Calculated properties

peroxo species hosting self-trapped holes (charge state +2) in amorphous In-Ga-Zn-O (cation composition 2:1:3), on atoms within a few Å of an O site at the top of the valence band, originally bonded to Zn at 1.93 Å, In at 2.04 Å, In at 2.07 Å, Fermi level at the conduction band minimum, against the perfect film | HISS (remark: a learned potential made the glass; not checked against measurements, and a related check on crystals missed; one site in one model) | formation energy (charge +2): 3.93 eV
substitutional F on the O site in amorphous In-Zn-O (In:Zn = 1:1), at an O site originally bonded to Zn at 1.95 Å, In at 2.07 Å, Zn at 2.08 Å, In at 2.14 Å, Fermi level at the conduction band minimum, against ½F2 and ½O2 | HSE06 (relaxed in HSE06) (remark: a learned potential made the glass; not checked against measurements; one site in one model) | formation energy (charge +1): -1.12 eV
substitutional N on the O site in amorphous In-Ga-O (In:Ga = 3:1), at an O site originally bonded to Ga at 1.93 Å, In at 2.14 Å, In at 2.16 Å, In at 2.27 Å, Fermi level at the conduction band minimum, against ½N2 and ½O2 | HISS (remark: a learned potential made the glass; not checked against measurements, and a related check on crystals missed; a single hole may be bound too weakly; one site in one model) | formation energy (charge 0): 4.89 eV
Cu(CF3C(O)CC(CF3)O)(vtms) adsorbed on Cu(111), vtms: vinyltrimethylsilane, SiC5H12 | RPBE//rev-vdW-DF2 (remark: the same calculation in rev-vdW-DF2 missed its lab check; some starts fell apart, so it may be short-lived) | formation energy (against Cu(s), CH4(g), SiH4(g), H2O(g), HF(g) and H2(g)): 16.84 eV
surface-bound SiICH3 on silicon-terminated C54-TiSi2(111) | RPBE//rev-vdW-DF2 (remark: the same calculation in rev-vdW-DF2 missed its lab check) | formation energy (against CH4(g), SiH4(g), HI(g) and H2(g)): -0.35 eV
substitutional F on the O site in amorphous In-Zn-O (In:Zn = 5:1), at an O site originally bonded to Zn at 1.93 Å, In at 2.10 Å, In at 2.14 Å, Fermi level at the conduction band minimum, against ½F2 and ½O2 | r2SCAN (remark: a learned potential made the glass; not checked against measurements; one site in one model; the ion has left its site, so it's more like an interstitial near a neutral vacancy; in a larger cell the conduction band may take its electrons; includes a lasting rearrangement of the glass) | formation energy (charge -1): 0.63 eV
single H atom trapped in an O vacancy in low-density amorphous InGaZnO4 (5.24 g cm⁻³), mean over sites, Fermi level at the conduction band minimum, against ½O2 and ½H2 | HSE06 (relaxed in HSE06) (remark: a learned potential made the glass; not checked against measurements) | formation energy (charge +1): 3.33 eV
N(CH3)2(ads) on Al3Sc(111) with Al/Sc termination | rev-vdW-DF2 (remark: this method missed its lab check) | formation energy (against CH4(g), NH3(g) and H2(g)): 1.10 eV
an O vacancy near the interface of HfO2/SiO2 on Si(001), 0.9 Å into the amorphous SiO2 from interface 4, the lower (001) face of Si against SiO2, at a site bonded to 2 Si, Fermi level at the VBM of Si, against O2 molecules | r2SCAN (remark: one site in one model; not converged with the cell's size; not checked against measurements) | formation energy (charge +2): 6.49 eV
nitrogen incorporated in place of oxygen in an amorphous oxide of In, Ga and Zn in the atomic ratio 1:3:2, at an O site originally bonded to Ga at 1.89 Å, Zn at 1.99 Å, Zn at 1.99 Å, Zn at 2.00 Å, Fermi level at the conduction band minimum, against ½N2 and ½O2 | r2SCAN (remark: a learned potential made the glass; not checked against measurements, and a related check on crystals missed; one site in one model) | formation energy (charge +1): 5.57 eV | formation energy (charge -1): 4.10 eV
CH3N(CH)CH2CH2N(CH3)CH3(ads) on CoAl(110) with Al/Co termination | RPBE//rev-vdW-DF2 (remark: the same calculation in rev-vdW-DF2 missed its lab check; some starts fell apart, so it may be short-lived) | formation energy (against CH4(g), NH3(g) and H2(g)): 7.81 eV
an O vacancy near the interface of amorphous SiO2 on amorphous InGaZnO4 (model 2), 2.9 Å into the amorphous SiO2 from interface 1, at a site bonded to 2 Si, Fermi level at the VBM of amorphous InGaZnO4, against O2 molecules | HISS (remark: one site in one model; includes a wider rearrangement of the stack; the carrier is trapped on other atoms nearby; not checked against measurements) | formation energy (charge 0): 3.44 eV